DFT results

compound	space group	functional	formation energy [eV/atom]
trigonal TiCr₂SiC₄	P3m1, trigonal	RPA@r2SCAN	0.2
trigonal NbTiS₃Te	P3m1, trigonal	DFT (LDA)	-1.1